DFT results

| crystal | symmetry | case | theory | remark | substitution energy [eV] |
|---|---|---|---|---|---|
| Zr5TiN6 | P-3m1 | Hf substituting for Ti, 1 in 4 | r²SCAN+SOC | doubtful: it includes the strain energy of another functional's geometry | -0.19 |
| Ti3C2Si | P63/mmc | Sb substituting for Si, 1 in 8 | r²SCAN+SOC | - | 0.40 |
| Na2LiRhH6 | Fm-3m | Pb substitutional on Li, site fraction 1/4 | GAM | doubtful | 3.27 |
| AgAlTe2 | I-42d | Cl substitutional on Te, site fraction 1/16 | HSE06 hybrid DFT | doubtful: it includes the strain energy of another functional's geometry | 1.00 |
| ScZrP2 | P4/mmm | Sb substitutional on P (next to 2 Sc and 4 Zr), site fraction 1/16 | PET-OMAD-S (machine-learned potential) | - | 1.99 |
| PbCd2STe2 | P3m1 | Hg substitutional on Cd (next to 4 Te), site fraction 1/8 | r2SCAN meta-GGA | - | 0.77 |
| Sc8As3SeS4 | R-3m | Te substitutional on S (site 1 of 2), site fraction 1/8 | r2SCAN meta-GGA | - | 2.36 |
| bcc Cr | - | Pb substitutional, site fraction 1/32 | r²SCAN+rVV10 | doubtful: it includes the strain energy of another functional's geometry | 3.22 |